Computed values

Task: estimate the LDA result for Cd₂OS in P3m1 (at 1 GPa).
Answer: lowest optical phonon at the zone centre (negative if imaginary) 34.01 cm⁻¹